B3InN4 (P-43m) | PET-OMat-S (machine-learned potential) | ΔE_f: -0.22 eV per atom
ScRbO2 (R-3m) | evGW0@PBEsol | theoretical electronic band gap: 2.62 eV
Be2Cd2SeTe3 (Fmm2) | r2SCAN (remark: doubtful) | electron band mass: 0.17 m0
Br5Ca2CdI (Cm), uniaxially strained by +1.2% along [010] | PET-OMAD-S+D3(BJ) (machine-learned potential) | V/N: 29.9 Å^3/atom
Ag5CuHf6 (Cmm2) | PET-OMat-S (machine-learned potential) (remark: without LO-TO splitting) | maximum zone-center phonon frequency (no LO-TO splitting): 165 1/cm
N3TaTi2 (Immm) | PET-OMat-S (machine-learned potential) | V/N: 10.0 Å^3/atom
Al7P4Sb3 (R3) | r2SCAN | V/N: 23.9 Å^3/atom
Ag3CuGe2Se2Te4 (P1) | PBEsol (remark: doubtful: the gap is so narrow that the bands may be crossed or inverted) | theoretical electronic band gap: 0.07 eV
S2Sc2Te (Immm) | r2SCAN | lowest zone-center optical phonon frequency (negative if imaginary): 54.83 1/cm
Co2CuPt6W3 (Cmmm) | PBEsol | mixing energy relative to WPt2Cu and WPt2Co in the P4/mmm structure: 10.81 meV/atom | polycrystalline Poisson's ratio ν (Hill average): 0.287 | polycrystalline longitudinal sound velocity: 4.847 km s⁻¹ | speed of sound (shear waves, polycrystal): 2.648 km s⁻¹ | Debye temperature from elastic constants: 363.7 K
C4Si3Ti (Amm2), uniaxially strained by +2.25% along [010] | PBEsol+DMFT | largest screened d-shell local moment in the paramagnetic phase: 0.000 μ_B | instantaneous d-shell moment (maximum over sites): 1.435 μ_B
CuGd3O6 (P-1) | PBEsol | bulk modulus B: 135 GPa
CoNiTa4 (I422), uniaxially strained by +1.5% along [001] | EAM (force field) (remark: without LO-TO splitting) | maximum zone-center phonon frequency (no LO-TO splitting): 291 1/cm
AgAuPt2 (P2/m) | HSE06 | ΔE_f: -0.06 eV per atom
MgP2Zn2 (P-3m1) | HSE06 | ΔE_f: -0.47 eV per atom
ZrIr2Zn (P4/mmm), -1.5% biaxial strain in the (110) plane | HSE12s | theoretical electronic band gap: 0.00 eV